DFT (r2SCAN) predicts that Sr2RhPtZn (Imm2) has a Drude plasma frequency of 4.16 eV, an rms band velocity at the Fermi level of 6.56 ×10⁵ m/s, a ρ_0 × λ of 19.3 ×10⁻¹⁶ Ω m², a lowest plasma frequency ω_p of 3.25 eV, an ω_p,max of 4.64 eV and a figure of merit ρλ along the optimal transport axis of 16.2 ×10⁻¹⁶ Ω m².

DFT (r2SCAN) gives the calcium zinc fluoride CaZn2F6 (P-31m, trigonal) a mean net atomic charge of Ca from Bader analysis of 1.71 e, a mean net atomic charge of Zn from Bader analysis of 1.51 e and a mean net atomic charge of F from Bader analysis of -0.79 e.

DFT (r2SCAN) gives the Sc-Ru-Sn compound Sc2Ru3Sn (P-3m1, trigonal) an absorption cross section per unit volume of a small sphere in water from 400 to 700 nm of 12 μm²/μm³ and an absorption cross section per unit volume of a small sphere in water from 700 to 1350 nm of 8.8 μm²/μm³.

DFT (r2SCAN) gives La4Ir4Ge3 (C2/c) a density of states at the Fermi level with spin-orbit coupling of 0.32 per eV per atom.

r2SCAN+U+rVV10 predicts that the francium manganese chloride Fr2MnCl4 (I4/mmm, tetragonal) has an E_f of -2.03 eV per atom.

DFT (r2SCAN) predicts that the Y-In compound Y5In (Cm, monoclinic) has an Y-4d N(E_F) per eV per Y atom of 0.61, an In-5s N(E_F) per eV per In atom of 0.015 and an In-5p N(E_F) per eV per In atom of 0.35.

DFT (r2SCAN) predicts that the Sc-Rh-Al compound Sc4Rh5Al (P4/mmm, tetragonal) has a real relative permittivity (n² − k²) at 633 nm of -4.6 and an imaginary part of the relative permittivity at 633 nm of 12.

r2SCAN+rVV10 gives C9H9ClO3 (P21, monoclinic) a V_zz at the Cl nucleus of 34.5 ×10²¹ V/m², a η of the EFG at Cl of 0.10, an unsigned quadrupole coupling constant (QCC) of Cl of 68.1 MHz and a maximum chlorine nuclear quadrupole resonance (NQR) frequency of 34.1 MHz.